- substitutional S on the O site near the interface of amorphous HfO2 on monolayer WS2, 6.0 Å from interface 1 in a-HfO2, coordinated by 3 Hf: HSE06+D3(BJ) (remark: one site in one model; shallow levels aren't counted) stable charge state with the Fermi level at the VBM of monolayer WS2 2 e, equilibrium charge state (E_F at the 1L-WS2 CBM) 0.00 e